First-principles data

Compound; Symmetry; Case; Method; Surface energy [J/m2]
NbWMo₄ intermetallic; Cmm2; (010) facet, 6.7-Å-thick slab; MACE-MPA-0 (machine-learned potential); 2.8